When Hf3O [R-3c, no. 167] is calculated with DFT-r2SCAN, the shear modulus is 85 GPa and the Young's modulus is 217 GPa. When ScAg2Al [Fm-3m] is calculated with DFT-r2SCAN, the shear modulus is 33 GPa and the Young's modulus is 90 GPa.